Calculated properties

Pd3AuSn (space group C2/c) by r²SCAN => L* value 79, a* value 0.00, CIE b* 8, chroma C* 8
Rh4Zn3Sn (space group R-3m) by r²SCAN => L* value 78, a* value -1, CIE b* 1, chroma C* 2
tetragonal CeCoGe (space group P4/nmm) by r²SCAN => L* value 73, a* value 5, CIE b* 8, chroma C* 9
cubic Y₃Pd₂₀Ge₆ (space group Fm3̄m) by r²SCAN => L* value 73, a* value 6, CIE b* -2, chroma C* 6
triclinic AgGa₆Al (space group P1̄) by r²SCAN => L* value 92, a* value 0.00, CIE b* 0.00, chroma C* 0.00
monoclinic Mg₈Ir₂Au (space group C2/m) by r²SCAN => L* value 81, a* value 3, CIE b* -1, chroma C* 3
hexagonal YCo₃ZnB (space group P6/mmm) by r²SCAN => L* value 78, a* value 1, CIE b* 7, chroma C* 7
Mg2AlB6 (space group Pbam) by r²SCAN => L* value 81, a* value -8, CIE b* 27, chroma C* 29
tetragonal IrGe₂ (space group I4/mcm) by r²SCAN => L* value 75, a* value -1, CIE b* 2, chroma C* 2
orthorhombic TiRhIr₄ (space group Cmmm) by r²SCAN => L* value 85, a* value 1, CIE b* 0.00, chroma C* 1
cubic ScCuAuIn (space group F4̄3m) by r²SCAN => L* value 77, a* value 3, CIE b* 8, chroma C* 9
hexagonal Cu₆GaSn (space group P6̄m2) by r²SCAN => L* value 75, a* value -2, CIE b* -7, chroma C* 7
orthorhombic Sr₃Ag₄Sn₄ (space group Immm) by r²SCAN => L* value 73, a* value -1, CIE b* 5, chroma C* 5
SrIrCuGe2 (space group I-4m2) by r²SCAN => L* value 63, a* value 5, CIE b* -12, chroma C* 13
rhombohedral Au₂SnBi (space group R3̄m) by r²SCAN => L* value 92, a* value -1, CIE b* -2, chroma C* 2
Pd20Sb7 (space group R-3) by r²SCAN => L* value 78, a* value 0.00, CIE b* 7, chroma C* 7